Computed values

We ran Boltzmann equation in r2SCAN+rVV10, with Cd's mass set to 9 on CdBe4Te5 (I-4m2) (temperature: 300, mass of: Cd, mass: 9.0) and found that its r2SCAN Boltzmann-transport lattice thermal conductivity κ_lat at 300 K, averaged over x, y and z, with the mass of one element artificially changed is 21.62 W/mK, its largest principal value of the r2SCAN BTE lattice thermal conductivity tensor at 300 K with the mass of one element artificially altered is 26.37 W/mK, its κ_lat along the lowest-conductivity axis (T = 300 K, BTE, r²SCAN, mass of one atomic species changed) is 12.10 W/mK, its κL,max/κL,min at 300 K (r²SCAN, BTE, mass of one element modified) is 2.18, its isotopically pure average lattice thermal conductivity at 300 K (r2SCAN, BTE, one element's mass changed) is 26.23 W/mK and its mean phonon Γ/ω at 300 K (r2SCAN BTE, atomic mass of one species altered) is 0.53 %. When alpha-SrSiO3 (temperature: 300, mass of: Sr, mass: 40.1) is calculated with Boltzmann equation in r2SCAN, with Sr's mass set to 40.1, the r2SCAN Boltzmann-transport lattice thermal conductivity κ_lat at 300 K, averaged over x, y and z, with the mass of one element artificially changed is 3.49 W/mK, the largest principal value of the r2SCAN BTE lattice thermal conductivity tensor at 300 K with the mass of one element artificially altered is 4.27 W/mK, the κ_lat along the lowest-conductivity axis (T = 300 K, BTE, r²SCAN, mass of one atomic species changed) is 3.09 W/mK, the κL,max/κL,min at 300 K (r²SCAN, BTE, mass of one element modified) is 1.38, the isotopically pure average lattice thermal conductivity at 300 K (r2SCAN, BTE, one element's mass changed) is 3.50 W/mK and the mean phonon Γ/ω at 300 K (r2SCAN BTE, atomic mass of one species altered) is 2.36 %. When SrTa2O6 (Pnma) (temperature: 300, mass of: Sr, mass: 20.0) is calculated with Boltzmann equation in r2SCAN, with Sr's mass set to 20, the r2SCAN Boltzmann-transport lattice thermal conductivity κ_lat at 300 K, averaged over x, y and z, with the mass of one element artificially changed is 6.24 W/mK, the largest principal value of the r2SCAN BTE lattice thermal conductivity tensor at 300 K with the mass of one element artificially altered is 10.62 W/mK, the κ_lat along the lowest-conductivity axis (T = 300 K, BTE, r²SCAN, mass of one atomic species changed) is 3.79 W/mK, the κL,max/κL,min at 300 K (r²SCAN, BTE, mass of one element modified) is 2.80, the isotopically pure average lattice thermal conductivity at 300 K (r2SCAN, BTE, one element's mass changed) is 6.29 W/mK and the mean phonon Γ/ω at 300 K (r2SCAN BTE, atomic mass of one species altered) is 2.05 %. We ran Boltzmann equation in r2SCAN, with Ca's mass set to 12 on CaBe2Te3 (Cc, monoclinic) (temperature: 300, mass of: Ca, mass: 12.0) and found that its r2SCAN Boltzmann-transport lattice thermal conductivity κ_lat at 300 K, averaged over x, y and z, with the mass of one element artificially changed is 3.04 W/mK, its largest principal value of the r2SCAN BTE lattice thermal conductivity tensor at 300 K with the mass of one element artificially altered is 3.72 W/mK, its κ_lat along the lowest-conductivity axis (T = 300 K, BTE, r²SCAN, mass of one atomic species changed) is 2.67 W/mK, its κL,max/κL,min at 300 K (r²SCAN, BTE, mass of one element modified) is 1.40, its isotopically pure average lattice thermal conductivity at 300 K (r2SCAN, BTE, one element's mass changed) is 3.12 W/mK and its mean phonon Γ/ω at 300 K (r2SCAN BTE, atomic mass of one species altered) is 2.06 %. We ran Boltzmann equation in r2SCAN+rVV10, with Hg's mass set to 112.4 on HgSnAs2 (I-42d, tetragonal) (temperature: 300, mass of: Hg, mass: 112.4) (remark: without scattering by electrons) and found that its r2SCAN Boltzmann-transport lattice thermal conductivity κ_lat at 300 K, averaged over x, y and z, with the mass of one element artificially changed is 1.55 W/mK, its largest principal value of the r2SCAN BTE lattice thermal conductivity tensor at 300 K with the mass of one element artificially altered is 1.57 W/mK, its κ_lat along the lowest-conductivity axis (T = 300 K, BTE, r²SCAN, mass of one atomic species changed) is 1.49 W/mK, its κL,max/κL,min at 300 K (r²SCAN, BTE, mass of one element modified) is 1.05, its isotopically pure average lattice thermal conductivity at 300 K (r2SCAN, BTE, one element's mass changed) is 1.55 W/mK and its lattice thermal conductivity along the a axis at 300 K from the Boltzmann transport equation in r2SCAN with the atomic mass of one element changed is 1.57 W/mK. When KAuSe2 (P4/mbm, tetragonal) (temperature: 300, mass of: K, mass: 133.0) is calculated with Boltzmann equation in r2SCAN, with K's mass set to 133, the r2SCAN Boltzmann-transport lattice thermal conductivity κ_lat at 300 K, averaged over x, y and z, with the mass of one element artificially changed is 1.82 W/mK, the largest principal value of the r2SCAN BTE lattice thermal conductivity tensor at 300 K with the mass of one element artificially altered is 4.35 W/mK, the κ_lat along the lowest-conductivity axis (T = 300 K, BTE, r²SCAN, mass of one atomic species changed) is 0.56 W/mK, the κL,max/κL,min at 300 K (r²SCAN, BTE, mass of one element modified) is 7.77, the isotopically pure average lattice thermal conductivity at 300 K (r2SCAN, BTE, one element's mass changed) is 1.85 W/mK and the mean phonon Γ/ω at 300 K (r2SCAN BTE, atomic mass of one species altered) is 2.97 %. We ran Boltzmann equation in r2SCAN, with Se's mass set to 300 on Ho2SeS2 (Immm) (temperature: 300, mass of: Se, mass: 300.0) and found that its r2SCAN Boltzmann-transport lattice thermal conductivity κ_lat at 300 K, averaged over x, y and z, with the mass of one element artificially changed is 6.19 W/mK, its largest principal value of the r2SCAN BTE lattice thermal conductivity tensor at 300 K with the mass of one element artificially altered is 7.90 W/mK, its κ_lat along the lowest-conductivity axis (T = 300 K, BTE, r²SCAN, mass of one atomic species changed) is 4.05 W/mK, its κL,max/κL,min at 300 K (r²SCAN, BTE, mass of one element modified) is 1.95, its isotopically pure average lattice thermal conductivity at 300 K (r2SCAN, BTE, one element's mass changed) is 6.35 W/mK and its mean phonon Γ/ω at 300 K (r2SCAN BTE, atomic mass of one species altered) is 1.44 %. When CuMgInTe3 (Cm, monoclinic) (temperature: 300, mass of: Te, mass: 32.1) is calculated with Boltzmann equation in r2SCAN, with Te's mass set to 32.1, the r2SCAN Boltzmann-transport lattice thermal conductivity κ_lat at 300 K, averaged over x, y and z, with the mass of one element artificially changed is 6.97 W/mK, the largest principal value of the r2SCAN BTE lattice thermal conductivity tensor at 300 K with the mass of one element artificially altered is 8.42 W/mK, the κ_lat along the lowest-conductivity axis (T = 300 K, BTE, r²SCAN, mass of one atomic species changed) is 5.98 W/mK, the κL,max/κL,min at 300 K (r²SCAN, BTE, mass of one element modified) is 1.41, the isotopically pure average lattice thermal conductivity at 300 K (r2SCAN, BTE, one element's mass changed) is 7.03 W/mK and the mean phonon Γ/ω at 300 K (r2SCAN BTE, atomic mass of one species altered) is 1.97 %. When InS (P6_3/mmc, hexagonal) (temperature: 300, mass of: In, mass: 69.7) is calculated with Boltzmann equation in r2SCAN+rVV10, with In's mass set to 69.7, the r2SCAN Boltzmann-transport lattice thermal conductivity κ_lat at 300 K, averaged over x, y and z, with the mass of one element artificially changed is 13.54 W/mK, the largest principal value of the r2SCAN BTE lattice thermal conductivity tensor at 300 K with the mass of one element artificially altered is 19.07 W/mK, the κ_lat along the lowest-conductivity axis (T = 300 K, BTE, r²SCAN, mass of one atomic species changed) is 2.48 W/mK, the κL,max/κL,min at 300 K (r²SCAN, BTE, mass of one element modified) is 7.69, the isotopically pure average lattice thermal conductivity at 300 K (r2SCAN, BTE, one element's mass changed) is 13.65 W/mK and the mean phonon Γ/ω at 300 K (r2SCAN BTE, atomic mass of one species altered) is 0.68 %. We ran Boltzmann equation in r2SCAN+rVV10, with Si's mass set to 107.2 on SiTe (Cmc2_1, orthorhombic) (temperature: 300, mass of: Si, mass: 107.2) and found that its r2SCAN Boltzmann-transport lattice thermal conductivity κ_lat at 300 K, averaged over x, y and z, with the mass of one element artificially changed is 8.45 W/mK, its largest principal value of the r2SCAN BTE lattice thermal conductivity tensor at 300 K with the mass of one element artificially altered is 12.32 W/mK, its κ_lat along the lowest-conductivity axis (T = 300 K, BTE, r²SCAN, mass of one atomic species changed) is 1.32 W/mK, its κL,max/κL,min at 300 K (r²SCAN, BTE, mass of one element modified) is 9.33, its isotopically pure average lattice thermal conductivity at 300 K (r2SCAN, BTE, one element's mass changed) is 8.68 W/mK and its mean phonon Γ/ω at 300 K (r2SCAN BTE, atomic mass of one species altered) is 0.78 %. We ran Boltzmann equation in r2SCAN+rVV10, with Bi's mass set to 121.8 on CaBi2Se4 (R-3m, rhombohedral) (temperature: 300, mass of: Bi, mass: 121.8) and found that its r2SCAN Boltzmann-transport lattice thermal conductivity κ_lat at 300 K, averaged over x, y and z, with the mass of one element artificially changed is 2.77 W/mK, its largest principal value of the r2SCAN BTE lattice thermal conductivity tensor at 300 K with the mass of one element artificially altered is 3.66 W/mK, its κ_lat along the lowest-conductivity axis (T = 300 K, BTE, r²SCAN, mass of one atomic species changed) is 0.98 W/mK, its κL,max/κL,min at 300 K (r²SCAN, BTE, mass of one element modified) is 3.73, its isotopically pure average lattice thermal conductivity at 300 K (r2SCAN, BTE, one element's mass changed) is 2.80 W/mK and its mean phonon Γ/ω at 300 K (r2SCAN BTE, atomic mass of one species altered) is 1.85 %. When Bi6IrO12 (R-3, rhombohedral) (temperature: 300, mass of: Ir, mass: 58.9) is calculated with Boltzmann equation in r2SCAN, with Ir's mass set to 58.9 (remark: without scattering by spins), the r2SCAN Boltzmann-transport lattice thermal conductivity κ_lat at 300 K, averaged over x, y and z, with the mass of one element artificially changed is 1.92 W/mK, the largest principal value of the r2SCAN BTE lattice thermal conductivity tensor at 300 K with the mass of one element artificially altered is 2.36 W/mK, the κ_lat along the lowest-conductivity axis (T = 300 K, BTE, r²SCAN, mass of one atomic species changed) is 1.71 W/mK, the κL,max/κL,min at 300 K (r²SCAN, BTE, mass of one element modified) is 1.38, the isotopically pure average lattice thermal conductivity at 300 K (r2SCAN, BTE, one element's mass changed) is 1.93 W/mK and the lattice thermal conductivity along the a axis at 300 K from the Boltzmann transport equation in r2SCAN with the atomic mass of one element changed is 1.71 W/mK. We ran Boltzmann equation in r2SCAN, with Sc's mass set to 114.8 on Y3ScS6 (R3, rhombohedral) (temperature: 300, mass of: Sc, mass: 114.8) and found that its r2SCAN Boltzmann-transport lattice thermal conductivity κ_lat at 300 K, averaged over x, y and z, with the mass of one element artificially changed is 4.58 W/mK, its largest principal value of the r2SCAN BTE lattice thermal conductivity tensor at 300 K with the mass of one element artificially altered is 5.13 W/mK, its κ_lat along the lowest-conductivity axis (T = 300 K, BTE, r²SCAN, mass of one atomic species changed) is 4.30 W/mK, its κL,max/κL,min at 300 K (r²SCAN, BTE, mass of one element modified) is 1.19, its isotopically pure average lattice thermal conductivity at 300 K (r2SCAN, BTE, one element's mass changed) is 4.58 W/mK and its mean phonon Γ/ω at 300 K (r2SCAN BTE, atomic mass of one species altered) is 1.90 %. We ran Boltzmann equation in r2SCAN, with Hg's mass set to 112.4 on HgWN2 (P6_3/mmc, hexagonal) (temperature: 300, grain: 50, mass of: Hg, mass: 112.4) (remark: without scattering by electrons; metallic, and in good metals electrons carry most of the heat; the lattice part leaves out scattering by electrons, so may be too high) and found that its r2SCAN Boltzmann-transport lattice thermal conductivity κ_lat at 300 K, averaged over x, y and z, with the mass of one element artificially changed is 70.08 W/mK, its largest principal value of the r2SCAN BTE lattice thermal conductivity tensor at 300 K with the mass of one element artificially altered is 84.39 W/mK, its κ_lat along the lowest-conductivity axis (T = 300 K, BTE, r²SCAN, mass of one atomic species changed) is 41.47 W/mK, its κL,max/κL,min at 300 K (r²SCAN, BTE, mass of one element modified) is 2.04, its isotopically pure average lattice thermal conductivity at 300 K (r2SCAN, BTE, one element's mass changed) is 76.81 W/mK and its lattice thermal conductivity along the a axis at 300 K from the Boltzmann transport equation in r2SCAN with the atomic mass of one element changed is 84.39 W/mK. We ran Boltzmann equation in r2SCAN, with Hg's mass set to 30 on HgCd2O3 (C2/m, monoclinic) (temperature: 300, mass of: Hg, mass: 30.0) and found that its r2SCAN Boltzmann-transport lattice thermal conductivity κ_lat at 300 K, averaged over x, y and z, with the mass of one element artificially changed is 6.32 W/mK, its largest principal value of the r2SCAN BTE lattice thermal conductivity tensor at 300 K with the mass of one element artificially altered is 8.25 W/mK, its κ_lat along the lowest-conductivity axis (T = 300 K, BTE, r²SCAN, mass of one atomic species changed) is 4.85 W/mK, its κL,max/κL,min at 300 K (r²SCAN, BTE, mass of one element modified) is 1.70, its isotopically pure average lattice thermal conductivity at 300 K (r2SCAN, BTE, one element's mass changed) is 6.37 W/mK and its mean phonon Γ/ω at 300 K (r2SCAN BTE, atomic mass of one species altered) is 3.98 %. We ran Boltzmann equation in r2SCAN, with Te's mass set to 51 on NiTeO4 (P2_1/c, monoclinic) (temperature: 300, mass of: Te, mass: 51.0) (remark: without scattering by spins) and found that its r2SCAN Boltzmann-transport lattice thermal conductivity κ_lat at 300 K, averaged over x, y and z, with the mass of one element artificially changed is 18.70 W/mK, its largest principal value of the r2SCAN BTE lattice thermal conductivity tensor at 300 K with the mass of one element artificially altered is 24.76 W/mK, its κ_lat along the lowest-conductivity axis (T = 300 K, BTE, r²SCAN, mass of one atomic species changed) is 15.51 W/mK, its κL,max/κL,min at 300 K (r²SCAN, BTE, mass of one element modified) is 1.60, its isotopically pure average lattice thermal conductivity at 300 K (r2SCAN, BTE, one element's mass changed) is 19.08 W/mK and its lattice thermal conductivity along the a axis at 300 K from the Boltzmann transport equation in r2SCAN with the atomic mass of one element changed is 16.42 W/mK.